We ran an optimally tuned hybrid (PBE-based, with a spin-orbit correction) on Na2InAlTe4 (I-4, tetragonal) and found that its offset of the lowest direct gap above the band gap, calculated with the optimally tuned hybrid is 0.00 eV.

When Li3W2N5 (I41, tetragonal) is calculated with an optimally tuned hybrid (PBE-based, with a spin-orbit correction), the offset of the lowest direct gap above the band gap, calculated with the optimally tuned hybrid is 0.05 eV.